DFT results

CaPt6B2 (No. 191)
functional: SevenNet-0 (machine-learned potential)
bulk modulus: 159 GPa

MgScInGa (No. 47)
functional: PBEsol
bulk modulus: 69 GPa

NbFePt2 (No. 123)
functional: HSE06
bulk modulus: 218 GPa

Be2HgZnSe4 (Cm)
functional: MACE-MPA-0 (machine-learned potential)
bulk modulus: 63 GPa

TeAsBr (No. 156)
functional: PET-MAD-S 1.6+D3(BJ) (machine-learned potential)
bulk modulus: 24 GPa

Zn3CoN (P4/mmm)
functional: SevenNet-0 (machine-learned potential)
bulk modulus: 121 GPa

Ti2MoZn3 (No. 123)
functional: PBEsol
bulk modulus: 144 GPa

TaPdCu (No. 187)
functional: EAM (force field)
bulk modulus: 158 GPa